Ir(100) surface carrying 6.8 adsorbed oxygen atoms per nm², with no termination before adsorption, removal of one surface atom as IrO2(g), 1.18 nm^2 surface supercell; RPBE//r²SCAN+rVV10 (remark: not checked against measurements; an upper bound); E_rem, lowest value among the sites found, any ligands sourced from the surface 4.57 eV
a-Ga-Zn-O (cation ratio Ga:Zn = 2:1), Ga atom (with a share of the trapped electrons; neighbours O at 1.90, 1.90 and 1.92 Å; nearest metal Ga at 2.46 Å; 3.9 Å from the defect) at an O vacancy holding one H (charge -1; as H on metal; the missing O was bonded to 2 Ga and 1 Zn; nearest metals Ga at 1.6 Å, Zn at 1.8 Å, Ga at 3.1 Å, Zn at 3.4 Å and Ga at 3.5 Å); LAK on r²SCAN geometries (remark: such values missed their lab check; a learned potential made the glass; metals trap two of the electrons); ⁷¹Ga quadrupole coupling constant (C_Q) 19.2 MHz; quadrupolar asymmetry 0.86
F on O's site in amorphous In-Zn oxide (In:Zn = 1:2), at an O site originally bonded to Zn at 1.93 Å, Zn at 2.07 Å, Zn at 2.07 Å, Zn at 2.15 Å, Zn at 2.16 Å; HISS (remark: a learned potential made the glass; not checked against measurements; one site in one model); O vacancy filling energy relative to ½F2 (q = +2 empty, q = +1 filled, EF at the CBM, negative if exothermic) -3.71 eV
α-cristobalite SiO2(101) with 4.9 Q³ silanols/nm², Fe atom (in C5H5FeO3; bonded to 3 C, and to 2 O of the surface) of the adsorbed product of the step O-Fe(C5H5)* + O3 → O-Fe(C5H5O3)* (earlier: FeCp2 binds at O-H and loses Cp as CpH), adsorbed at an areal density of 0.61/nm²; PBEsol ΔSCF on r²SCAN+rVV10 geometries (remark: its lab check passed, but had no case like this; its calibration, in a metal, may not carry over; the product may have lower forms; less sure, as electrons probably drifted into a level that the hole pulls down; about the mean of a spin-split line; less sure for a transition metal in a compound); Fe 2p3/2 binding energy (referenced to the vacuum level of the adsorbate-free surface, calibrated to one measured line) 714.05 eV